1. lead magnesium oxide (Pb2MgO5) (#63), temperature: 300: HSE06 hybrid DFT component of the lattice thermal conductivity tensor along c at 300 K (DFT-HSE06, BTE) 6.62 W/m-K
2. MgB4 (Pnma): Boltzmann equation in r2SCAN fraction of the phonon thermal conductivity carried by interband tunneling at 300 K (r2SCAN BTE) 4.35 %, ratio of largest to smallest principal lattice thermal conductivity at 300 K from the phonon Boltzmann equation at the r²SCAN level 1.68, lowest directional κL at 300 K (r2SCAN) 10.0 W/m-K, r2SCAN Boltzmann-equation mean phonon linewidth relative to frequency at 300 K 1.12 %, κl,avg (300 K, phonon BTE, r2SCAN) 12.98 W/m-K
3. Cs2Na2B10O17 (C2/c): HSE06, with r2SCAN's spin-orbit correction calculated photodiode band gap 6.46 eV
4. Cu2AlBS4 (#82): strained cells' levels (r2SCAN, without spin-orbit coupling) electron deformation potential 2.6 eV